alpha-BeCl2 (Ibam), -1% biaxial strain in the (100) plane by rVV10 -> softest optical mode frequency at q = 0 (negative if unstable) 77.06 cm^-1
AlBN2 (P3m1), at 8 GPa by LDA -> softest optical mode frequency at q = 0 (negative if unstable) 304.9 cm^-1, mean clamped-ion dielectric constant 4.811
RePb2LiO6 (Fm-3m) by PBEsol -> softest optical mode frequency at q = 0 (negative if unstable) -148.4 cm^-1
Al3Cu4Ag3 (P3m1) by PET-MAD-S 1.6 (machine-learned potential) -> softest optical mode frequency at q = 0 (negative if unstable) 33.73 cm^-1
Sr2ZrTiO6 (P4/mmm), at 5 GPa by CHGNet 0.3.0 (machine-learned potential) -> softest optical mode frequency at q = 0 (negative if unstable) -152.8 cm^-1
BiSbI6, sheet, +0.8% biaxial strain in its plane by PBEsol -> softest optical mode frequency at q = 0 (negative if unstable) 24.88 cm^-1
BaI2 (Pnma) by PET-OMat-S+D3(BJ) (machine-learned potential) -> softest optical mode frequency at q = 0 (negative if unstable) 25.60 cm^-1
Ga2PSb (R-3m) by PET-OMat-S (machine-learned potential) -> softest optical mode frequency at q = 0 (negative if unstable) 57.68 cm^-1
GeSn2 (I-4m2) by GFN1-xTB (tight binding) -> softest optical mode frequency at q = 0 (negative if unstable) 24.21 cm^-1
Ti2ZrHfO8 (Cmm2), +1% uniaxial strain along [100] by PBEsol -> softest optical mode frequency at q = 0 (negative if unstable) -65.80 cm^-1
RuSi2 (Fm-3m) by optB88-vdW -> softest optical mode frequency at q = 0 (negative if unstable) 226.1 cm^-1
MoSSe, sheet, -2% biaxial strain in its plane by GFN1-xTB (tight binding) -> softest optical mode frequency at q = 0 (negative if unstable) 179.6 cm^-1
Ca2OsLiO6 (Fm-3m) by PBE -> softest optical mode frequency at q = 0 (negative if unstable) -194.2 cm^-1
Ba2YNbO6 (Fm-3m), +3.6% shear strain between [110] and [001] by PET-OMAD-S (machine-learned potential) -> softest optical mode frequency at q = 0 (negative if unstable) -94.90 cm^-1
Mg3SSe2 (I-4m2) by MACE-MPA-0 (machine-learned potential) -> softest optical mode frequency at q = 0 (negative if unstable) 74.34 cm^-1
TaS2, sheet by PET-OMat-S (machine-learned potential) -> softest optical mode frequency at q = 0 (negative if unstable) 227.8 cm^-1